DFT results

compound; symmetry; system; method; remark; result
monoclinic O₂Zr; -; Ir_Zr, charge +2, spin 3/2, about C1 symmetry, nucleus: Zr with 7 O at 2.04 to 2.25 Å, 3.23 Å from the atom with the most spin; PBEsol on HSE06 geometries; not checked against measurements; quadrupole coupling eQVzz/h of ⁹¹Zr 21.2 MHz
HfZrO4; Pc; Ta on Hf's site next to Y on Zr's site, polar orthorhombic phase, Hf and Zr in alternate (001) planes, charge -1, spin 1/2, about C1 symmetry, nucleus: Zr with 7 O at 2.05 to 2.25 Å, 3.46 Å from the atom with the most spin; r²SCAN on HSE06 geometries; "not checked against measurements; the sign means little, as η is near 1"; quadrupole coupling eQVzz/h of ⁹¹Zr -14.9 MHz
monoclinic Ga₂O₃; -; Be_Ga–Zr_Ga center, charge +1, spin 1/2, on the Ga site with 4 O at a mean 1.84 Å and the Ga site with 6 O at a mean 2.00 Å, about C1 symmetry, nucleus: Zr with 6 O at 2.02 to 2.16 Å, part of the defect, 4.69 Å from the atom with the most spin; DFT-HSE06; -; "quadrupole coupling eQVzz/h of ⁹¹Zr -29.3 MHz; field-gradient asymmetry η 0.50; net spin on the atom (in its Voronoi cell) 0.000 electrons"
zircon-type O₄SiZr; -; Al_Si–Hᵢ center, charge +1, spin 1/2, about C1 symmetry, nucleus: Zr with 8 O at 2.06 to 2.32 Å, 2.23 Å from the atom with the most spin; r²SCAN on HSE06 geometries; -; "quadrupole coupling eQVzz/h of ⁹¹Zr -20.6 MHz; net spin on the atom (in its Voronoi cell) -0.012 electrons"
HfO2; Pca21; Ta on Hf's site next to Zr on Hf's site, charge -1, spin 1, about C1 symmetry, nucleus: Zr with 7 O at 2.06 to 2.32 Å, part of the defect, 3.34 Å from the atom with the most spin; r²SCAN on HSE06 geometries; "not checked against measurements; the electron may be partly the host's own"; quadrupole coupling eQVzz/h of ⁹¹Zr 17.4 MHz
2H-AlN; -; Sc_Al–Zr_Al center, charge 0, spin 1/2, about C1 symmetry, nucleus: Zr with 4 N at 2.04 to 2.12 Å, part of the defect and with the most spin; r²SCAN on HSE06 geometries; not checked against measurements; quadrupole coupling eQVzz/h of ⁹¹Zr 32.8 MHz
alpha-Al2O3; R-3c; Hf on Al's site next to Zr on Al's site, charge +1, spin 1/2, about C3 symmetry, nucleus: Zr with 6 O at 2.02 to 2.18 Å, part of the defect and with the most spin; DD-PBE0 on HSE06 geometries; not checked against measurements; quadrupole coupling eQVzz/h of ⁹¹Zr -16.8 MHz